MgCdO2 (R-3m) by r²SCAN → ΔEf -2.06 eV per atom
Be1 C1 N2 (Pbcm) by r²SCAN → modulus of rigidity 73 GPa, elastic modulus 180 GPa